Simulation summary

According to harmonic transition-state theory on r2SCAN+rVV10//rev-vdW-DF2, the reaction AlI* + H* → Al* + HI* on Al/Cu-terminated η2-CuAl(001) (axes b < c < a) (remark: the same calculation in rev-vdW-DF2 missed its lab check on barriers; the path's real top is probably higher; probably too high; only an estimate, as no saddle converged) has a base-10 logarithm of the per-site forward rate constant in s⁻¹ at 200 °C and unit coverages of -4.5, a base-10 logarithm of the per-site forward rate constant in s⁻¹ at 300 °C and unit coverages of -1.3, a base-10 logarithm of the per-site forward rate constant in s⁻¹ at 400 °C and unit coverages of 1.0 and a log10 k_b (s⁻¹ per site, unit coverages) at 300 °C of 13.1.
According to DFT (r2SCAN), Pt substituted at the Ta position in non-crystalline Ni50Ta50 (site-averaged) (remark: not checked against measurements; a learned potential made the glass; only 2 sites gave a value) has a formation energy of the substitutional atom, bulk Pt and Ta references of -1.23 eV.
According to DFT (r2SCAN), Ga on W's site in W2C (P-31m) (remark: not checked against measurements) has a dissolution energy of Ga with elemental bulk Ga and W as reference states of 1.62 eV.
At the r2SCAN+rVV10//rev-vdW-DF2 level, the reaction Si2Cl6* → 2 SiCl3* on Si-terminated PtSi(011) (axes b < a < c) precovered with 5.7 Cl per nm² (1.58 nm² cell) (remark: the same calculation in rev-vdW-DF2 missed its lab check on clean surfaces' barriers; the layer rearranges into a higher form than its reference, and a lower one may exist; a lower path, on which other bonds change too, may exist) shows a transition-state energy relative to the gas-phase reactant of 3.62 eV.
According to r2SCAN ΔSCF on r2SCAN+rVV10 geometries, a surface Ga atom (bonded to 3 N, and to N of the adsorbate; level with the adsorbate-free surface's top heavy atom) beside intact adsorbed pyridine on bare GaN(10-10) surface (surface concentration Γ = 1.01 nm⁻²) (remark: its lab check passed, but had no case like this; its calibration, in a metal, may not carry over) has a Ga 2p3/2 BE (vs. E_vac of the adsorbate-free surface, one-point calibration to experiment) of 1121.89 eV.
According to ωB97X-D3(BJ), the TS of the ligand exchange SiF3CH2CH3(g) + Zn(C2H5)2(g) → SiF2(CH2CH3)2(g) + Zn(C2H5)F(g) (on the singlet surface) has a distance between the Zn and F atoms of the bond being made of 2.46 Å and a Mayer bond order between the bond-forming Zn and F atoms of 0.09.
According to LAK ΔSCF on r2SCAN geometries, a Ti atom (bonded to 1 O at 1.83 Å, 4 N at 1.95 to 2.23 Å and 1 F at 2.36 Å; bonded to the added F; in the electrode's outer plane) at F on N's site (in the electrode's outer plane) in a stack of monoclinic ZrO2(010) slab contacted on both sides by TiN(001), with a surplus of 5.5 O atoms nm⁻² (remark: atoms' shifts narrowly missed their lab check; one small model of the interface) has a Ti 2p3/2 core-electron binding energy (CEBE) from the Fermi level, with one-line calibration to experiment of 455.63 eV and a Ti 2p XPS peak shift on the binding-energy scale, measured from the mean position inside the defect-free electrode of 0.71 eV.
At the DFT (r2SCAN) level, interstitial O in amorphous In-Ga-O with an In/Ga atomic ratio of 1/1 (where the defect of charge 0 is a peroxide species, first O coordinated to Ga at 1.91 Å and In at 2.38 Å, second to In at 2.12 and 2.13 Å, E_F at the bottom of the conduction band, with respect to 1/2 O2) (remark: a learned potential made the glass; not checked against measurements, and a related check on crystals missed; one site in one model) shows a formation energy of the defect in the 0 charge state of 0.91 eV and a formation energy of the defect in the -2 charge state of -0.30 eV.
At the optB88-vdW//rev-vdW-DF2 level, CF2O* → CFO* + F* on Rh(100) (remark: the same calculation in rev-vdW-DF2 missed its lab check) shows a forward barrier E_a,fwd, referenced to the adsorbed reactant of 0.10 eV and a transition-state energy relative to the gas-phase reactant of -0.69 eV.
At the HSE06 + one-dimensional multiphonon theory level, the point defect Ge(Zn) in zinc-blende ZnSe (F-43m, #216) (total magnetic moment 1 μB for q = +1 and 0 μB for q = 0) (remark: from an extrapolated curve; other routes probably dominate; such values missed their lab check badly, and real capture can be far faster) shows an electron capture cross section by direct multiphonon emission at room temperature for the defect in charge state +1 of 2.1e-16 cm², an electron capture cross section by direct multiphonon emission at 150 K for the defect in charge state +1 of 6.6e-18 cm², an electron capture cross section by direct multiphonon emission at 450 K for the defect in charge state +1 of 1.2e-15 cm², a direct multiphonon electron capture coefficient at room temperature for the defect in charge state +1 of 6.7e-09 cm³/s and an activation energy of the electron capture cross-section near 300 K, charge state +1 of 0.13 eV.
According to r2SCAN+rVV10, the point defect Pt(Al) in B3 AlSb has a Bader charge of the Pt atom in charge state +1 of -0.70 e, a Bader charge of the Pt atom in charge state 0 of -0.75 e and a Bader charge of the Pt atom in charge state -2 of -0.84 e.
According to transition-state theory on RPBE//r2SCAN+rVV10, the ligand transfer F* + AlF(CH3)2 → CH3* + AlF2(CH3), which hands CH3 to a top Zn atom (originally bonded to 4 F and 1 O) on fluorinated wurtzite ZnO(10-10), with 11.9 F per nm² (1.34 nm² cell) (remark: r2SCAN+rVV10 missed its lab check on barriers; a higher saddle may lie on the way; the surface is metastable, as it has a lower form) has a log10 of the rate constant (s⁻¹) from the adsorbed state at 150 °C of 1.7, a log10 of the rate constant (s⁻¹) from the adsorbed state at 250 °C of 3.7 and a log10 of the rate constant (s⁻¹) from the adsorbed state at 350 °C of 5.1.
According to HSE06 at r2SCAN's lattice, N(O)–V(La) in rhombohedral AlLaO3 (R-3c, #167) (charge state +1, C1 symmetry) has an average distance between the defect N atom and 2 neighboring O atoms of 1.364 Å.
According to rev-vdW-DF2, an adlayer of SiF on Ir(100) (1.19 nm² cell) has an integral formation energy per adsorbate at 0.8 nm⁻² coverage, vs. HF(g), SiH4(g) and H2(g) of -4.16 eV, an integral formation energy per adsorbate at 5.0 nm⁻² coverage, vs. HF(g), SiH4(g) and H2(g) of -4.26 eV, an integral formation energy per adsorbate at 7.6 nm⁻² coverage, vs. HF(g), SiH4(g) and H2(g) of -4.11 eV, an integral formation energy per adsorbate at 8.4 nm⁻² coverage, vs. HF(g), SiH4(g) and H2(g) of -3.95 eV, an integral formation energy per adsorbate at 10.1 nm⁻² coverage, vs. HF(g), SiH4(g) and H2(g) of -3.68 eV and an integral formation energy per adsorbate at 10.9 nm⁻² coverage, vs. HF(g), SiH4(g) and H2(g) of -3.48 eV.
According to DFT (r2SCAN), ZrO2 (P21/c) (baddeleyite structure, axes a < b < c, β = 99°, in shear on (110) along [00-1], other stresses relaxed) has a normal strain ε_n across the shear plane at γ = 1.4% of 0.0 %, a normal strain ε_n across the shear plane at γ = 3.5% of -0.1 %, a normal strain ε_n across the shear plane at γ = 7% of -0.1 %, a normal strain ε_n across the shear plane at γ = 8.8% of -0.2 %, a normal strain ε_n across the shear plane at γ = 10.5% of -0.1 % and a normal strain ε_n across the shear plane at γ = 11% of -0.1 %.
According to RPBE on rescaled r2SCAN geometries, a free-standing 1.12 nm thick (100) film of TaC (Fm-3m, #225) (5-layer slab) (remark: this method missed its lab check on elements' work functions) has a Φ of 3.47 eV.
According to DFT (r2SCAN), an O atom (bonded to 4 Zn; 3.03 Å from the defect) at an O vacancy holding one H (charge +1; as H on metal; the missing O was bonded to 1 In and 3 Zn; nearest metals Zn at 2.0 Å, Zn at 2.1 Å, In at 2.4 Å, Zn at 2.8 Å and Zn at 3.4 Å) in In-Zn-O in the amorphous phase (In:Zn at. ratio 1:3) (remark: not checked against measurements; a learned potential made the glass; without the cell's charged background, about 0.2 eV higher per unit of positive charge; with the core hole its sign may differ) has an initial-state oxygen 1s core-electron binding energy minus its mean value in the film without defects of 0.02 eV and an initial-state O 1s core-level shift (CLS) from the same atom's binding energy in the pristine structure of -0.09 eV.
According to HSE06//r2SCAN+rVV10, the reaction HF(g) → HF(surface, split or whole) on initially bare rutile SnO2(110), after adsorbing 7.0 HF per nm² (1.29 nm² cell) (remark: not checked against measurements; sensitive to the slab's thickness) has an average reaction energy from zero to this coverage of -1.38 eV and an average ΔE of reaction over the coverage range from 4.7 per nm² to the present coverage of -0.57 eV.
According to RPBE on r2SCAN geometries, vacancy-mediated migration of Ga in HfN (Fm-3m, #225) (substitutional on the Hf site, paired with a Hf vacancy, chemical potentials limited by the elemental phases or spontaneous vacancy formation, competing compounds neglected) (remark: the same calculation in r2SCAN missed its lab check; diffusion in real samples may be far faster) has a Hf-rich activation energy for diffusion via equilibrium vacancies of 3.62 eV and a N-rich activation energy for diffusion via equilibrium vacancies of 2.85 eV.
At the DFT (LDA) level, AlN in the flat-layer P6_3/mmc-type hexagonal structure (planarity imposed), with Ca on 8.33% and Ti on 8.33% of cation sites (epitaxially strained to the (0001) plane of the wurtzite phase at +3% biaxial strain, single Al40Ca4Ti4N48 SQS) (remark: not checked against measurements) shows a relative energy (wurtzite film = 0) of 130.6 meV per formula unit.
At the RPBE//r2SCAN+rVV10 level, the removal of one surface atom as CBr4(g) on 4H-SiC(000-1) with a full H monolayer on the surface C atoms, after 9.2 nm⁻² of the H have been replaced by Br (0.98 nm² surface cell) (remark: not checked against measurements; a rebuilt layer, which a real surface needn't reach; an upper bound; on the hexagonally stacked one of this polytype's two terraces) shows a removal energy at the easiest site found, with any ligands taken from the surface of 4.97 eV.
At the LAK on r2SCAN geometries level, an O atom (bonded to 4 In at 2.25 to 2.40 Å) in amorphous indium gallium zinc oxide with an atomic ratio of In:Ga:Zn = 10:1:1 (quenched sample no. 6, free of defects) (remark: such values missed their lab check; a learned potential made the glass) shows a ¹⁷O quadrupole coupling C_Q (eQV_zz/h) of -2.88 MHz.
According to r2SCAN with HSE06 band edges + a polaron self-interaction correction, the point defect Sr(Zr) in ZrHfO4 (P21, #4) (chemically ordered alloy) (remark: a charge may not be stable; the host's gap may be too narrow; the carriers probably lie mostly on the host's atoms) has an ε(2-/-) − E_v of 1.23 eV and an E_c − ε(2-/-) of 4.48 eV.
At the hybrid DFT (HSE06) level, an N vacancy near the interface of Si3N4 on Si(001) (0.5 Å into the Si from interface 2, total charge +1, reaction: among the atoms of the N vacancy + H2, a step that breaks Si-Si and H-H and forms Si-H, Si-H and Si-H) (remark: one path at one site in one model; not checked against measurements) shows an energy change of the reaction (products minus reactants) of -1.07 eV.
According to DFT (r2SCAN), a Zn atom (bonded to 5 O; 3.36 Å from the defect) at an O vacancy with one H 3.8 Å away (charge -1; as H on metal; the missing O was bonded to 3 Ga; the metals nearest to the vacant site are Ga at 1.4 Å, In at 2.1 Å, Zn at 2.4 Å, Ga at 3.3 Å and Ga at 3.4 Å) in amorphous indium gallium zinc oxide with an atomic ratio of In:Ga:Zn = 1:3:2 (remark: such values missed their lab check; a learned potential made the glass; metals trap two of the electrons, and in HSE06 such forms are almost never as stable as charge +1) has a ⁶⁷Zn quadrupolar coupling constant C_Q of -11.0 MHz and a quadrupolar asymmetry parameter η_Q of 0.84.
At the r2SCAN+rVV10 level, the band of the Ga-O stretch of O bonded to Ga and Mo (mixed with the skeletal bend at Mo bonded to As, Cl and two O; skeletal bend at Ga bonded to three As and O; one mode per cell) at the reacting site after the step MoO2Cl2 → MoO2Cl* + Cl* on bare GaAs(110) (1.4 nm² cell) (remark: not checked against measurements; the product may have lower forms) shows an infrared band strength per cell for out-of-plane polarisation of 0.2 km/mol.
At the LAK on r2SCAN geometries level, an O atom (bonded to 2 In and 2 Zn; 3.11 Å from the defect) at an O vacancy holding one H (charge -1; as H on metal; the missing O was bonded to 4 Zn; nearest metals Zn at 1.6 Å, Zn at 1.6 Å, Zn at 1.8 Å, Zn at 2.1 Å and Zn at 3.3 Å) in In-Zn-O in the amorphous phase (In:Zn at. ratio 1:2) (remark: such values missed their lab check; a learned potential made the glass; it may ionize in a larger cell; metals trap two of the electrons, and in HSE06 such forms are almost never as stable as charge +1) shows a ¹⁷O quadrupole coupling C_Q (eQV_zz/h) of -1.94 MHz.
According to hybrid DFT (HSE06), a C dangling bond (backed by three Si, a C adatom over a second-layer C) with added OH near the interface of SiO2 on the polar faces of 4H-SiC (0.4 Å into the amorphous SiO2 from interface 1, the Si face (0001) of 4H-SiC against SiO2) (remark: one site in one model; its depth differs with its charge) has a net spin moment, q = 0 of 0.00 Bohr magnetons.
At the r2SCAN-D4/SMD//B3LYP-D4 level, the Ge-Si bond-breaking step in wet etching of SiGe (modeled by the GeH2(SiH3)-SiH3 cluster) by liquid water (microsolvated with 1 extra H2O, in neat H2O, adduct-free direct route) (remark: this method missed its lab check; ωB97M-V's barriers for Ge and SiGe are far above those from measured etch rates) shows a Gibbs energy of activation at 25 °C taken as the largest increase from the reactants or any preceding minimum of 201.2 kJ/mol and a per-bond log10 TST rate (rate in s⁻¹) in water alone at T = 25 °C of -22.5.
According to optB88-vdW on rev-vdW-DF2 geometries, an ordered monolayer of the carboxylic acid C7HF5O2 (R-COOH → RCOO* + ½ H2, R = pentafluorophenyl) on bare Pt(111) (4.28 molecules per nm², 2 per cell) (remark: not checked against measurements) has an average reaction energy per adsorbate (uncoated surface and gas as reference, negative = favourable) of -1.03 eV.
At the r2SCAN on r2SCAN+rVV10 geometries level, a C atom (bonded to 3 H and N; C-N 1.50 Å) of intact adsorbed Ta(NMe2)5 on bare (0001) face of beta-Si3N4 (surface concentration Γ = 0.67 nm⁻²) (remark: the surface is metastable, as it has a lower form; at best metastable, as a reacted form is lower) shows a Bader effective charge of carbon in the ground state of 0.26 e, a q_Bader(C) with the core hole (hole charge included) of -0.82 e and an adsorbate's uptake of Bader electrons in response to core ionisation (overstates the charge transfer) of 0.15.
At the LAK on r2SCAN geometries level, an In atom (bonded to 5 O; 3.93 Å from the defect) at an O vacancy with one H 4.2 Å away (charge -1; as H on metal; the missing O was bonded to 1 In and 3 Zn; the metals nearest to the vacant site are Ga at 1.5 Å, In at 1.8 Å, Zn at 2.5 Å, Zn at 2.6 Å and Zn at 3.3 Å) in amorphous In-Ga-Zn oxide (In:Ga:Zn = 1:1:4) (remark: such values missed their lab check, which had only other elements; a learned potential made the glass; metals trap two of the electrons, and in HSE06 such forms are almost never as stable as charge +1) shows a ¹¹⁵In NMR quadrupolar coupling parameter C_Q of -176 MHz.